r2SCAN gives Mo4AlGeC2 [P-6m2] (-2.4% biaxial strain in the (10-10) plane) a volume of 12.9 Å³/atom.
r2SCAN-L predicts that platinum monosilicide (PtSi) [Pmmn, orthorhombic] has a theoretical band gap of 0.00 eV. Experiment gives PtSi (phase not stated) a band gap of 0 eV (metallic, no gap).